{"formula": "α-cristobalite SiO2(101) with 4.9 single silanols per nm²", "case": "reaction O-Y(C5H5)2* + H2O → O-Y(C5H5)(OH)* + CpH (co-reactant's ligand exchange; following O-H* + YCp3 → O-Y(C5H5)2* + CpH; the grafted Y is bonded to one O and one OH of the surface), 1.63 nm² cell", "xc": "r2SCAN+rVV10", "Y-C distance at the transition state (a bond that the reaction breaks, longest of 5) [Å]": 2.93, "lower bound on the magnitude of the TS imaginary frequency [cm^-1]": 557}
{"formula": "Cu6Sn5", "sg": "C2/c", "case": "η′-phase structure, axes b < c < a, β = 98°, in shear on (100) along [010], other stresses relaxed", "xc": "GGA-PBEsol", "remark": "the same calculation in r2SCAN missed its lab check; earlier instabilities weren't tested", "theoretical strength in shear τth (first local maximum of the Cauchy stress) [GPa]": 6.19}
{"formula": "α-quartz GeO2", "case": "fluorine substituting for oxygen paired with aluminum substituting for germanium, charge -1, spin 1/2, about C1 symmetry, nucleus: O with 1 Ge at 1.71 Å and 1 Al at 1.74 Å, 3.23 Å from the atom with the most spin", "xc": "DD-PBE0 on HSE06 geometries", "remark": "this charge is never the stable one", "¹⁷O Fermi contact term [MHz]": -23.2, "axial component of the ¹⁷O hyperfine tensor, (A∥ − A_iso)/2 [MHz]": -1.17, "CQ(¹⁷O) [MHz]": -6.82, "net spin within the atom's Voronoi cell [electrons]": 0.021}
{"formula": "otherwise H-covered Si(111)", "case": "band of the symmetric B-H stretch of BH2 bonded to Si (one mode per cell) at the reacting site after the step BH3(g) → BH2* + H* (at two neighbouring top atoms (bare Si and bare Si)), 1.2 nm² cell", "xc": "rev-vdW-DF2", "remark": "the product may have lower forms", "mean bond length ⟨r⟩ of the stretching bonds [Å]": 1.202}
{"formula": "the aqueous cleavage of the Al-N bond of AlCl2(H2O)-NHAl(OH)2(H2O) (a cluster model of AlN) by HF2⁻", "case": "3 further explicit waters, etchant at 1 mol/L, a path on which the metal first binds the new group", "xc": "ωB97M-V/SMD//B3LYP-D4", "remark": "this method missed its lab check; the metal has fewer neighbors than in many solids, so may react far more easily than its film; the metal may hold too few waters; ωB97M-V's barriers on metals are below measured ones; forms with a further bridge, which can be much lower, were left out", "overall free-energy barrier ΔG‡ (25 °C, largest climb from the reactants or any earlier minimum) [kJ mol⁻¹]": 43.7, "log10 of the pseudo-first-order Eyring rate constant per bond in s⁻¹ at 25 °C and 1 mol/L etchant": 5.1}
{"formula": "anatase TiO2 with 3 Sb for Ti and 1 Li for Ti in 16 formula units", "case": "lowest arrangement found, stress-free, space group C2", "xc": "DD-PBE0 on r2SCAN+rVV10 geometries", "remark": "not checked against measurements", "computed energy gap [eV]": 4.30}
{"formula": "tetragonal P42/nmc Hf0.5Zr0.5O2 with Y substituting 12.5% of the cation sites and F substituting 6.25% of the anion sites", "case": "stress-free, one quasi-random Hf14Zr14Y4O60F4 cell", "xc": "HSE06 on r2SCAN+rVV10 geometries", "remark": "the same calculation in r2SCAN+rVV10 missed its lab check", "relative energy (polar Pca2_1 phase = 0) [meV per formula unit]": 36.3}
{"formula": "reaction Ni(CH2CHCH2)(Cp)* → Ni(Cp)* + CH2CHCH2* on Al/Ni-terminated NiAl(110) precovered with 22.4 Ni per nm²", "case": "0.94 nm² cell", "xc": "r2SCAN+rVV10//rev-vdW-DF2", "remark": "the same calculation in rev-vdW-DF2 missed its lab check on clean surfaces' barriers; the surface itself rearranges; may include the slab's own magnetism; the program warned about an electronic state; an adsorbate's ring lies on the surface, and has nearly left its metal; an adsorbed state may be short-lived; the layer rearranges into a higher form than its reference, and a lower one may exist; only an estimate, as no saddle converged", "activation energy from the adsorbed reactant [eV]": 0.11}
{"formula": "N4Si3", "sg": "P31c, No. 159", "case": "α-Si3N4-type structure, in shear on (0001) along [11-20], other stresses relaxed", "xc": "r²SCAN", "remark": "the indices depend on the axes' setting, which may be turned 180° about c from the usual one", "normal strain εn across the shear plane at γ = 38.5% [%]": 2.2}
{"formula": "amorphous In-Zn-O with In:Zn = 1:3", "case": "Zn atom (neighbours O at 1.88, 1.89 and 1.90 Å; nearest metal Zn at 2.74 Å; 2.22 Å from the defect) at an O vacancy (charge +2; the missing O was bonded to 1 In and 3 Zn; nearest metals Zn at 2.2 Å, Zn at 2.2 Å, In at 2.6 Å, Zn at 2.6 Å and Zn at 3.5 Å)", "xc": "HSE06 on r2SCAN geometries", "remark": "such values missed their lab check; a learned potential made the glass", "⁶⁷Zn quadrupolar coupling constant C_Q [MHz]": 54.9, "quadrupolar asymmetry parameter ηQ": 0.12}
{"formula": "hydroxylated monoclinic ZrO2(-111), with 4.5 bridging OH per nm²", "case": "C atom (in C5H7O2; bonded to 3 H and C; one of 2 alike) of reacted acetylacetone (enol) (split into C5H7O2 (on Zr) and H (on O)), coverage 0.75 per nm²", "xc": "r2SCAN ΔSCF on r2SCAN+rVV10 geometries", "remark": "not checked against measurements; other products may be lower", "C 1s core-level shift relative to C bonded to 3 H and C in gas-phase Hacac, averaged over 2 such atoms [eV]": -1.20, "initial-state part of the C 1s shift (relative to C bonded to 3 H and C in gaseous Hacac, a mean over 2 such atoms) [eV]": 0.16, "final-state (screening) part of the C 1s shift (relative to C bonded to 3 H and C in gaseous Hacac, a mean over 2 such atoms) [eV]": -1.36}
{"formula": "isolated slab with 6 metal-atom layers built from bulk ferroelectric Pca21 HfO2 in the (010) orientation", "case": "polar axis c, 1×2 cell, bare", "xc": "r2SCAN on r2SCAN+rVV10 geometries", "remark": "not checked against measurements; it may have no barrier to the lower form; only metastable", "surface energy γ (mean of both faces) [J/m^2]": 2.08, "E_rel (reference: bulk monoclinic P21/c) [meV per cation]": 631.2, "absolute electrostatic potential energy difference between the vacuum regions on either side of the slab [eV]": 0.00}
{"formula": "isolated slab with 6 metal-atom layers built from bulk ferroelectric Pca21 ZrO2 in the (001) orientation", "case": "polar axis c, 1×2 cell, with 2 × (OH⁻ added on the positive face and H⁺ added on the negative face), doped with 2 La for Zr and 1 O vacancy per 53 Å² cell, dopants in the outermost cation layer at the polarization's negative face", "xc": "r2SCAN+rVV10", "remark": "not checked against measurements; sensitive to the arrangement of H", "vacuum-level offset of the doped film minus that of the undoped film (positively polarized surface relative to negatively polarized surface) [eV]": 0.46}
{"formula": "AlSc", "sg": "Pm-3m, No. 221", "case": "gallium diffusion by exchange with a vacancy, on Al's site, paired with a vacancy of Al, rich limits set by the pure elements or spontaneous vacancies, ignoring other compounds", "xc": "PBEsol on r2SCAN geometries", "remark": "the same calculation in r2SCAN missed its lab check; the whole cell distorts, so it may depend on the cell's size; an upper bound; diffusion in real samples may be far faster", "activation energy of diffusion with equilibrium vacancies, Sc-rich [eV]": 3.09, "activation energy of diffusion with equilibrium vacancies, Al-rich [eV]": 4.03}
{"formula": "amorphous In-Ga-Zn-O (In:Ga:Zn = 1:3:6)", "case": "O atom (bonded to 4 Zn; 3.50 Å from the defect) at interstitial H (charge +1; as a hydroxyl; nearest metals Ga at 2.4 Å, Ga at 2.5 Å, Zn at 2.8 Å, In at 3.4 Å and Zn at 3.5 Å)", "xc": "HSE06 on r2SCAN geometries", "remark": "such values missed their lab check; a learned potential made the glass", "C_Q(¹⁷O) [MHz]": 1.27}
{"formula": "the reaction CCCC(CF)O* → CCCC(C)O* + F* on Al/Cu-terminated θ-CuAl2(101)", "xc": "harmonic transition-state theory on r2SCAN+rVV10//rev-vdW-DF2", "remark": "the same calculation in rev-vdW-DF2 missed its lab check on barriers; the surface itself rearranges; the barrier may be far too high, as the top wasn't joined to the reactant; no saddle, as the path falls straight to the products", "log10(k1/s⁻¹), forward step, T = 200 °C": 8.0, "log10(k1/s⁻¹), forward step, T = 300 °C": 8.9, "log10(k1/s⁻¹), forward step, T = 400 °C": 9.6}